DFT results

Hf9Re4Fe (P63/mmc, hexagonal) / r2SCAN meta-GGA / computed bandgap 0.00 eV
Cu5Au2Ge (I4/mmm, tetragonal) / r2SCAN meta-GGA / volume per atom 13.5 Å³/atom
Y3RhGa3 (C2/m, monoclinic) / r2SCAN meta-GGA / DOS at the Fermi level 0.45 per eV per atom
CaGeSe2 (P4/mmm) / r2SCAN meta-GGA / in-plane (ab) hole effective mass 0.086 mₑ / m_h* (∥ c) 0.11 mₑ
Cu2PtAl (I-4m2, tetragonal) / r2SCAN meta-GGA / lightness (L*) 82 / CIE a* 2 / b* value 12 / chroma in the CIE L*a*b* colour space 12
C20H30F6FeP (C2/m, monoclinic) / r2SCAN+rVV10 / minimum C–H interatomic distance 1.09 Å / C–C nearest-neighbor distance 1.43 Å / minimum P–F interatomic distance 1.61 Å / minimum Fe–C interatomic distance 2.04 Å
RhPt12Zn3 (P4/mmm, tetragonal) / r2SCAN meta-GGA / N(E_F) including spin-orbit coupling 0.88 per eV per atom / cohesive energy with SOC 4.73 eV/atom
EuCu(CO3)2 (C2/c, monoclinic) / r2SCAN+U / volume per atom 11.2 Å³/atom
Sc3PdAl3Ge2 (P-62m, hexagonal) / r2SCAN meta-GGA / shear modulus G 70.5 GPa / Young modulus 174 GPa / Poisson's ratio 0.23 / ρ 4.94 g/cc / bulk modulus −V(∂P/∂V) 109 GPa / universal anisotropy index (5G_V/G_R + K_V/K_R − 6) 0.27
AgRuF5 (C2/c, monoclinic) / r2SCAN meta-GGA / conduction-band effective mass 35.00 mₑ
Zr2Pd2Ga3 (C2/m) / r2SCAN meta-GGA / optical absorption per unit volume of a small spherical particle in water between 400 and 700 nm 16 μm²/μm³ / optical absorption per unit volume of a small spherical particle in water between 700 and 1350 nm 5.1 μm²/μm³
CuCoHfS4 (Imma, orthorhombic) / r2SCAN meta-GGA / average QTAIM atomic volume of Cu 13.8 Å³ / average QTAIM atomic volume of Co 9.8 Å³ / average QTAIM atomic volume of Hf 11.9 Å³ / average QTAIM atomic volume of S 22.1 Å³